Q: What does DFT-r2SCAN give for the (0001) surface of Co2AlGe2 (P-3m1) (9.4 Å film)?
A: The theoretical E_gap is 0.0 eV.

Task: estimate the r2SCAN+rVV10 result for a silicon dopant on a mercury site (SiHg) in cinnabar-type mercuric selenide (No. 154) (1/12 substitution).
Answer: theoretical energy gap between occupied and unoccupied states 0.136 eV

Task: estimate the DFT-PBEsol result for In1 Mo1 O4 (No. 14).
Answer: ΔHf -1.8 eV per atom

Task: estimate the DFT-PBEsol result for a neutral Ta vacancy in ScZrTaO6 (P42nm) (36-atom cell, from the pure elements).
Answer: E_f 18.1 eV

Task: estimate the DFT-r2SCAN result for a palladium dopant on an indium site (PdIn) in orthorhombic indium(II) sulfide (1/16 substitution) (remark: doubtful: it relaxed to a cell whose proportions differ from the given one's by over 8%).
Answer: net spin magnetic moment per cell 1 μB and maximum local spin moment 0.504 μB

Task: estimate the DFT-r2SCAN result for Co1 Cu1 Ti2 (110) (No. 99) (4.3-Å-thick slab).
Answer: mean nearest-neighbor separation 2.357 Å, film thickness measured between the outermost atomic centers 2.304 Å and shortest nearest-neighbor distance 2.245 Å

Q: What does DFT-HSE06 give for Ag2In2SeTe3 (C2)?
A: The theoretical E_gap is 0.9 eV.

Q: What does DFT (LDA) give for Cu2 O5 Y2 (100) (No. 12) (5.7-Å-thick slab)?
A: The DOS near EF (about ±0.2 eV) is 0.319 states/eV per atom.